formula	space group	case	theory	result
Zn2Ag10Ba	P-1	-	r²SCAN+D4	density of states within about 0.4 eV of the Fermi energy 0.313 states/eV per atom
Sr2BN2F	Pnma	As_{N} (6-fold site), on 1 of 16 sublattice sites	r²SCANh	calculated largest E_g near the Fermi energy 3.382 eV; calculated highest occupied to lowest unoccupied eigenvalue gap 3.382 eV